Computed values

According to DFT (r2SCAN), Ni$_3$PdFeTi$_3$ [P4mm, no. 99] (in the Mn$_3$FePdNi$_3$ lattice) has a magnetic moment per atom of 0.7 μ_B/atom.
At the hybrid DFT (HSE06) level, Mo$_2$VSe$_6$ [P-31m, no. 162] shows an average DOS within approximately ±0.2 eV of the Fermi level of 0.231 states/eV per atom.
According to MS2, Pb3ZnSeTe3 [P3m1] has a harmonic average of the effective mass of holes over crystal directions of 0.474 mₑ.
According to PET-OMat-S (machine-learned potential), FeAu [P4/mmm] has an elastic constant C$_{44}$ of 66.97 GPa, a Poisson's ratio from the Hill-averaged bulk and shear moduli of 0.367, a speed of sound (longitudinal, polycrystalline) of 3.693 km/s, a shear sound speed (polycrystalline) of 1.694 km/s and a θ$_D$ from elastic constants of 229.5 K.
At the DFT (r2SCAN) level, CoRhSr$_2$Si$_2$ [P-4m2, no. 115] (biaxial ε$_∥$ = +3.6%, (001) plane) shows an average DOS within approximately ±0.2 eV of the Fermi level of 0.636 states/eV per atom and a mean biaxial stress (tension positive) of 4.686 GPa.
According to DFT (r2SCAN), Al$_3$Mo$_2$ [I4/mmm, no. 139] (at 4.5 GPa) has a reflectivity at 589 nm of 54.16 %, a refractive index at 589 nm of 3.526, an extinction coefficient at 589 nm of 3.207, a refractive index at 193 nm of 2.242 and an extinction coefficient at 193 nm of 2.768.
At the TM level, CuHfF6 [R-3] shows a calculated energy band gap of 0.0 eV.
At the DFT (r2SCAN) level, K$_2$TeAt$_6$ [I4/m, no. 87] (remark: doubtful) shows a harmonic average of the effective mass of holes over crystal directions of 0.551 mₑ.